Computed values

* bare, unpassivated amorphous InGaZnO4, surface Zn atom (bonded to 3 O, and to C of the adsorbate; 1.7 Å below the adsorbate-free surface's top heavy atom) beside intact adsorbed Pt(MeCp)Me3, 0.86 nm⁻² coverage: r2SCAN on r2SCAN+rVV10 geometries (remark: one small patch, and a learned potential made the glass) net Bader charge of the zinc atom in the ground state 1.25 e, final-state Bader charge of Zn, including the core-hole charge 1.78 e
* ZnO, substitutional Br impurity at the O site, charge +1, atom: Zn with 3 O at 1.92 to 1.93 Å and 1 Br at 2.46 Å, 2.5 Å from the defect: DFT (r2SCAN) net Bader charge on Zn in the ground state 1.21 e, Bader charge difference Δq of Zn (defective minus pristine crystal) -0.06 e